CsNa$_2$Cl$_3$·2H$_2$O (C2/c); r2SCAN shifted to the HSE06 gap; refractive index at long wavelengths 1.57; electronic permittivity 2.47; refractive index at 589 nm 1.59; birefringence at long wavelengths 0.030; birefringence at 589 nm 0.032; Abbe number 52
lanthanum mercury iodide La$_2$HgI$_6$ (P-31m); r2SCAN+rVV10 shifted to the HSE06 gap; refractive index at long wavelengths 2.04; electronic permittivity 4.15; refractive index at 589 nm 2.15; birefringence at long wavelengths 0.005; birefringence at 589 nm 0.004; onset of direct absorption at 1 per μm 2.88 eV
Pb$_2$Rb$_2$Te$_2$Se (C2/m); r2SCAN+rVV10 shifted to the HSE06 gap; refractive index at long wavelengths 2.70; electronic permittivity 7.31; refractive index at 589 nm 3.37; birefringence at long wavelengths 0.482; birefringence at 589 nm 0.948; onset of direct absorption at 1 per μm 1.46 eV
BiAsO4 (P21/c); r2SCAN shifted to the HSE06 gap+SOC; refractive index at long wavelengths 2.13; electronic permittivity 4.53; refractive index at 589 nm 2.20; birefringence at long wavelengths 0.056; birefringence at 589 nm 0.059; Abbe number 23; vs experimental value: refractive index = 2.2 (rooseveltite, at 589 nm)